r2SCAN run on AlIn3PNSb2 (Pm, no. 6) (remark: doubtful: the cell and its end members may not have kept one structure) finished: mixing enthalpy with respect to Pm In3AlP2Sb2 and Pm In3AlN2Sb2 = 64.33 meV/atom